Formula; Space group; Functional; Incompressibility [GPa]
ScSi2; I41/amd; r2SCAN; 100
orthorhombic Ti₂Co₃Pt₃; Pmmm, orthorhombic; r2SCAN; 215
orthorhombic Ba₄Ag₄Si₂Te₉; Pbam, orthorhombic; r2SCAN; 36
PdZr7O16; P1; r2SCAN; 140
hexagonal CdWN₂; P6₃mc, hexagonal; r2SCAN+rVV10; 212
trigonal BaMg₂Bi₂; P3̄m1, trigonal; r2SCAN+rVV10; 37
tetragonal Sr₂Ta₅O₉; P4/mmm, tetragonal; r2SCAN; 213
ZrAl8C7; R-3m; r2SCAN; 179